Computed values

Task: estimate the r2SCAN result for Ti substituting for Ge at the 90° Shockley partial in cubic germanium in Fd-3m (Burgers vector 1/6⟨112⟩, line along ⟨110⟩, glide plane (111), core structure: glide set, with the double-period reconstruction, one defect per 16.1 Å of line).
Answer: distance from Ti to its nearest atom (in the bulk, charge -1) 2.51 Å, Löwdin charge of Ti (in the bulk, charge -1) 0.87 e and Hirshfeld moment of Ti (in the bulk, charge -1) 0.84 μB